Simulation summary

Q: What does HSE06 at r2SCAN's lattice give for the arsenic-phosphorus pair (As_Te–P_Te) in zinc-blende CdTe (charge +1, Cs symmetry, local vibrational mode: the 2nd highest of 4)?
A: The vibrational wavenumber in the harmonic approximation using a cell with 64 sites and a single k point is 292 cm^-1.

Q: What does DD-PBE0 on HSE06 geometries give for the zirconium-nitrogen pair (Zr_Hf–N_i) in m-HfO2 (charge 0, spin 1/2, about C1 symmetry, nucleus: O with 3 Hf at 2.04 to 2.15 Å, 2.51 Å from the atom with the most spin) (remark: this charge is never the stable one)?
A: The ¹⁷O isotropic hyperfine coupling constant is -14.3 MHz, the ¹⁷O dipolar hyperfine coupling T (A∥ = a_iso + 2T) is -8.85 MHz, the oxygen-17 quadrupole coupling constant (QCC) is 0.86 MHz and the Voronoi atomic spin population ρ is 0.050 electrons.

Task: estimate the r2SCAN meta-GGA result for an O atom (bonded to 2 In, 1 Ga and 1 Zn; 3.52 Å from the defect) at an O vacancy (charge +2; the missing O was bonded to 3 Ga; nearest metals Ga at 2.4 Å, Ga at 2.8 Å, Ga at 2.9 Å, Ga at 3.2 Å and Ga at 3.3 Å) in amorphous In-Ga-Zn oxide (In:Ga:Zn = 1:4:1) (remark: such values missed their lab check; a learned potential made the glass; includes a lasting rearrangement of the glass).
Answer: ¹⁷O quadrupole coupling constant (C_Q) 2.51 MHz and quadrupole asymmetry parameter η 0.40

Q: What does r2SCAN + harmonic transition-state theory give for interstitial iodine (I_i) diffusion in hexagonal tantalum nitride TaN (P-6m2, no. 187) (I on the N site with that N atom displaced, fastest direction, in the (001) plane, 1 bar each of HI and H2, dilute limit, no compound formation) (remark: not checked against measurements; the small cell strains the interstitial, raising its energy; the small cell strains the saddle, raising its energy; one saddle of the network is mostly a move of host atoms, with an assumed prefactor; a lower path may have been missed)?
A: The common logarithm of the permeability coefficient in atoms per metre per second at 100 °C is -281.8, the common logarithm of the permeability coefficient in atoms per metre per second at 400 °C is -148.8 and the common logarithm of the permeability coefficient in atoms per metre per second at 800 °C is -87.1.

Q: What does r2SCAN meta-GGA give for diffusion of the interstitial N along the Σ3 (112)[1-10] symmetric tilt grain boundary in CsCl-type IrAl (remark: not checked against measurements)?
A: The migration barrier in the easiest direction minus the bulk's, plus the segregation energy is -1.04 eV.

Task: estimate the transition-state theory on PBEsol with r2SCAN+rVV10's prefactor result for an individual Sb atom on an uncovered InP(110) substrate (remark: the same calculation in r2SCAN+rVV10 missed its lab check on barriers).
Answer: rate constant k_hop(25 °C) per path, second easiest direction 0.00032 s⁻¹, rate constant k_hop(100 °C) per path, second easiest direction 0.52 s⁻¹, rate constant k_hop(250 °C) per path, second easiest direction 2400 s⁻¹ and rate constant k_hop(400 °C) per path, second easiest direction 260000 s⁻¹

Q: What does DD-PBE0 on HSE06 geometries give for the aluminum-nitrogen pair (Al_Mg–N_O) in rock-salt MgO (charge +1, spin 1/2, about C2v symmetry, nucleus: Al with 5 O at 1.95 to 1.99 Å and 1 N at 1.98 Å, part of the defect, 1.98 Å from the atom with the most spin)?
A: The e²qQ/h of ²⁷Al is -5.65 MHz and the Voronoi atomic spin population ρ is -0.005 electrons.

Task: estimate the ωB97X-D3(BJ) result for gaseous Zr(OMe)4(SMe2)⁻ (doublet, anion of: (dimethyl sulfide)tetramethoxozirconium) (remark: more diffuse functions might bind the anion more; the ion is at best metastable).
Answer: Hirshfeld charge of the zirconium atom 0.48 e, minimum Hirshfeld charge of any OMe ligand -0.39 e, most positive Hirshfeld partial charge on a single methoxide ligand -0.35 e, q_Hirshfeld(SMe₂) 0.00 e, Hirshfeld spin population on the Zr atom 0.60 and minimum Hirshfeld spin population on a single methoxide ligand 0.02

Q: What does DD-r2SCAN give for the lithium-lithium pair (Li_Zn–Li_Zn) in monoclinic indium gallium zinc oxide InGaZnO4 (P2/m, no. 10) (cation-ordered cell, M = 1 μB at charge -1, M = 0 μB at charge -2) (remark: the pair isn't bound at some charges; from an extrapolated curve; such barriers missed their lab check, and real ones can be far lower)?
A: The Marcus electron-capture barrier, q = -1 is 0.03 eV, the hole capture barrier Eb (classical, CCD, initial charge state q = -2) is 0.03 eV and the ΔEb for h⁺ capture (Marcus), initial charge state -2 is 0.01 eV.

Q: What does ωB97M-V/SMD//B3LYP-D4 give for the oxidation of the Ge–Si bond in GeH3-SiH3 (a cluster model of SiGe) by aqueous H2O2 in the presence of HF (3 extra waters included explicitly, relative to the preassociated etchant at 1 M, multistep oxidation path) (remark: this method missed its lab check; ωB97M-V's barriers for Ge and SiGe are far above those from measured etch rates)?
A: The effective activation Gibbs energy at 25 °C (maximum rise above the lowest preceding minimum, reactants included) is 128.4 kJ mol⁻¹ and the log10 of the per-bond transition state theory rate in s⁻¹ at 25 °C with 1 M preformed etchant complex is -9.7.

Task: estimate the r2SCAN + T-matrix and Boltzmann transport result for an iron dopant on an aluminum site (Fe_Al) in zinc-blende AlSb (net charge: -1, unpaired electrons: 4, free-carrier scattering omitted) (remark: this method missed its lab check on dopants that give free carriers; the defect's scattering is probably a little low; leaves out scattering by the defect's spin or reorientation).
Answer: lattice contribution to the thermal conductivity at room temperature with 1 × 10¹⁷ defects per cm³ 62.7 W/(m·K), κ_lat(300 K) at a defect concentration of 1×10¹⁸ cm⁻³ 61.9 W/(m·K), kL (300 K, defect conc. 1e19 cm⁻³) 55.2 W/(m·K), 300 K lattice thermal conductivity at a defect density of 1E20 cm-3 33.1 W/(m·K) and kL (300 K, defect conc. 1e21 cm⁻³) 12.7 W/(m·K)

Q: What does optB88-vdW on rev-vdW-DF2 geometries give for an ordered monolayer of the alkyne C20H38 (R-C≡CH → RCC* + ½ H2, R = octadecyl) on bare TiN(100) (3.74 molecules per nm², 1 per cell) (remark: this kind of calculation missed its lab check; such changes were mostly too negative; noisy by about 0.05 eV)?
A: The work function shift ΔΦ on coating is 0.85 eV.

Q: What does r2SCAN+rVV10 give for the band of the rock of CH3 bonded to N (the 3rd highest in wavenumber of 4 such; one mode per cell) at the reacting site after the step SiMe3(NMe2) → SiMe3* + NMe2* on clean Cu(100) surface (slab model with a cell area of 1.0 nm²) (remark: such values missed their lab check in r2SCAN+rVV10; the product may have lower forms)?
A: The ω_harm is 1096 cm^-1 and the vibrational wavenumber in the harmonic approximation with hydrogen exchanged for deuterium is 836 cm^-1.

Q: What does r2SCAN meta-GGA give for an extra Sc atom in porous organosilicate glass (SiCOH) with two methyl groups to three Si (charge +2, Fermi level at mid-gap, mean over cells' lowest sites) (remark: not checked against measurements; the glass is a bond-switching model)?
A: The solution energy relative to bulk Sc is 1.10 eV and the solution energy relative to a free scandium atom is -2.91 eV.

Q: What does rev-vdW-DF2 give for an ordered monolayer of the carboxylic acid C12H24O2 (R-COOH → RCOO* + H*, R = undecyl, H* on a surface anion) on adsorbate-free monoclinic ZrO2(-111) surface (4.51 molecules per square nanometre, with 2 in the computational cell)?
A: The number of tail bonds in the gauche conformation is 0 per cell, the average number of bonds formed with the substrate is 1.5 per molecule and the bond length ⟨r(O_mol–Zr_surf)⟩ is 2.22 Å.

Q: What does r2SCAN meta-GGA give for an O vacancy near the interface of orthorhombic HfO2(100) on amorphous SiO2 (0.3 Å into the orthorhombic HfO2 from interface 1, total charge 0, reaction: the O vacancy + H2 → 2 H on its cations) (remark: one path at one site in one model; the bonds that change differ from those named; only H's modes are counted; not checked against measurements)?
A: The ZPE(TS) − ZPE(initial state), H isotope is 0.013 eV, the zero-point vibrational energy (ZPVE) correction to the forward barrier height, deuterium case is 0.010 eV, the zero-point contribution to the barrier of the back reaction with hydrogen is -0.113 eV, the ZPE correction to the reverse activation energy (D) is -0.080 eV, the zero-point energy of the products minus that of the reactants, with hydrogen is 0.127 eV and the zero-point vibrational energy (ZPVE) correction to the energy of reaction, deuterium case is 0.090 eV.

Task: estimate the r2SCAN ΔSCF on r2SCAN+rVV10 geometries result for a C atom (in C2H5; bonded to 3 H and C) of reacted GaEt3 (split into C4H10Ga (on O) and C2H5CuO (with CuO from the slab, with no bond to the surface)) on clean Cu2O(111) (at a coverage of 0.81/nm²) (remark: its lab check passed, but had no case like this; another termination may be more stable; the surface is metastable, as it has a lower form; includes a rearrangement of the slab; other products may be lower).
Answer: C 1s core-level binding energy (CLBE, from the surface's pre-adsorption vacuum level, aligned to one measured peak) 289.60 eV

Task: estimate the r2SCAN on r2SCAN+rVV10 geometries result for a surface N atom (bonded to 3 Si; 0.4 Å below the adsorbate-free surface's top heavy atom; one of 2 alike) beside reacted NF3 (split into N (on N) and 3 × F (on Si)) on adsorbate-free β-Si3N4(0001) (at a coverage of 0.67/nm²) (remark: the surface is metastable, as it has a lower form; other products may be lower).
Answer: ground-state partial charge on N from Bader analysis -2.24 e, Bader charge of N with the core hole (hole charge included) -1.68 e and peak-to-peak variation of the initial-state nitrogen 1s shift among like atoms 0.10 eV

Q: What does harmonic transition-state theory on rev-vdW-DF2 give for SiH4* → SiH3* + H* over RuSi(110) in the CsCl structure type, Ru/Si-terminated, carrying 3.1 PF3/nm² (periodic surface cell of 0.97 square nanometres) (remark: this method missed its lab check on clean surfaces' barriers)?
A: The decadic logarithm of the forward rate coefficient in s⁻¹ at 200 °C is 10.6, the decadic logarithm of the forward rate coefficient in s⁻¹ at 300 °C is 11.0, the decadic logarithm of the forward rate coefficient in s⁻¹ at 400 °C is 11.4, the log10 of the site-normalized backward rate constant in s⁻¹ at unit coverages, 300 °C is 9.3 and the log10 of the reactive sticking coefficient at 300 °C, neglecting site blocking by the layer is 0.0.

Q: What does r2SCAN+rVV10 give for the reaction Se-Se + HCl → Se-Cl + H-Se of one molecule with one Se-Se bond in vitreous As2Se3 (at one typical 2.35 Å bond, attacked Se bonded to 1 Se and 1 As, leaving Se bonded to 1 Se and 1 As at 103° to the bond) (remark: this method missed its lab check on reaction energies; a learned potential made the glass)?
A: The ΔG of reaction at 25 °C, 1 bar per gas is 1.50 eV, the ΔG of reaction at 400 °C, 1 bar per gas is 2.03 eV and the ΔG of reaction at 900 °C, 1 bar per gas is 2.70 eV.

Task: estimate the RPBE on r2SCAN geometries result for vacancy-assisted scandium migration in cubic Mo-Al compound Mo3Al (Pm-3n, no. 223) (replacing molybdenum, with a molybdenum-site vacancy as its partner) (remark: the same calculation in r2SCAN missed its lab check; an upper bound).
Answer: extrinsic diffusion activation energy (fixed vacancy concentration) 2.97 eV

Q: What does LAK on r2SCAN geometries give for an O atom (bonded to 2 Ga and 2 Zn; 2.96 Å from the defect) at an O vacancy (charge +2; the missing O was bonded to 3 Ga; nearest metals Ga at 2.0 Å, Ga at 2.2 Å, Ga at 2.2 Å, Ga at 3.1 Å and Ga at 3.6 Å) in amorphous Ga-Zn oxide (Ga:Zn = 5:1) (remark: such values missed their lab check; a learned potential made the glass; the sign means little, as η is near 1)?
A: The ¹⁷O quadrupole coupling constant (C_Q) is 3.42 MHz.

Q: What does r2SCAN+rVV10 give for the reaction Cl* → Cl(g) (desorption of a radical) at a surface Ga atom on otherwise adsorbate-free GaP(110) surface (one P neighbor left uncapped, A_cell = 1.25 nm²)?
A: The length of the Ga-Cl bond to be cleaved, before cleavage is 2.17 Å.

Task: estimate the HSE06 hybrid DFT result for a Si atom (bonded to 1 O at 1.77 Å, 2 Si at 2.42 to 2.43 Å and 1 Hf at 3.08 Å; 1.3 Å from the defect's centre; 0.1 Å into the Si from the interface) at an O vacancy (charge 0; 1.0 Å into the amorphous HfO2 from the interface) in a stack of HfO2-on-silicon system with (001) substrate orientation (remark: one small model of the interface).
Answer: IAO partial charge on Si in the ground state 0.16 e